Ca2NbN3 (space group Cmc21, no. 36), carbon atom occupying a nitrogen lattice site (CN) (5-fold site), dopant: C, 5.56% by DFT-HSE06 => calculated widest gap near the Fermi level 1.738 eV, calculated gap between filled and empty levels 1.612 eV, net spin moment of the cell 1 μB, largest spin moment on one atom 0.473 μB
Ca6PtO8 (space group Fm-3m) by PBEsol+SOC => calculated widest gap near the Fermi level 1.708 eV, calculated gap between filled and empty levels 1.708 eV
Cd2Zn3S5 (space group C2, no. 5), mercury atom occupying a zinc lattice site (HgZn) (site 2 of 2), 1-in-9 replacement by DFT-r2SCAN => calculated widest gap near the Fermi level 1.861 eV, calculated gap between filled and empty levels 1.861 eV
Al6C3N2 (space group R-3m, no. 166) by DFT-HSE06 => calculated widest gap near the Fermi level 0.440 eV, calculated gap between filled and empty levels 0.440 eV